Q: What does r2SCAN+rVV10 give for the reaction Ge-O + HF → Ge-F + H-O of one molecule with one Ge-O bond in a-GeO2 (in the product structure for one 1.73 Å bond of the attacked GeO4 unit, selected for low transition-state energy, the leaving O bridging 2 Ge at an angle of 130°) (remark: a learned potential made the glass; other bonds change too; the attacked bond doesn't fully break)?
A: The Ge–O distance (attacked atom to leaving atom) is 1.84 angstrom, the distance from the molecule-derived F to the attacked Ge site is 2.15 angstrom, the distance of the transferred hydrogen atom from the molecule's fluorine atom is 2.09 angstrom and the O(leaving)–H(transferred) distance is 1.00 angstrom.